Computed values

[DFT (PBEsol)] tetragonal BaSr₂Zr₃O₉ (space group P4/mmm, no. 123), in the BaSr₂Ti₃O₉ lattice (remark: doubtful): hole mass (harmonic mean over directions) = 0.584 m_e
[DFT (PBEsol)] NbAsO5 (space group P4/nmm), on the lattice of NbPO5: lowest optical phonon at the zone centre (negative if imaginary) = -156.7 cm⁻¹, mean electronic relative permittivity = 4.447, long-wavelength refractive index (mean over directions) = 2.109, birefringence (extraordinary less ordinary index) = -0.017
[PET-MAD-S 1.6 (machine-learned potential)] rhombohedral B₂NP (space group R3m, no. 160): lowest optical phonon at the zone centre (negative if imaginary) = 308.1 cm⁻¹
[DFT-LDA] monoclinic Al₂B₄N₃P₃ (space group Cm, no. 8), biaxially strained by -3% in the (001) plane: density of states within about 0.4 eV of the Fermi level = 0.091 states/eV per atom
[DFT (PBEsol)] NbS2Cl2, sheet: mean electron mass = 1.14 m_e
[MACE-MPA-0 (machine-learned potential)] trigonal InGa₂N₃ (space group P3m1, no. 156), +2.4% [1-100] uniaxial strain: volume = 13.2 Å³/atom
[DFT (r2SCAN)] NbRu2Al (space group Fm-3m): density of states within about 0.2 eV of the Fermi level = 0.043 states/eV per atom
[SCAN] Ge8Se3Te5 (space group Cm), +3% biaxial strain in the (001) plane (remark: doubtful: the gap is so narrow that the bands may be crossed or inverted): computed smallest direct gap = 0.525 eV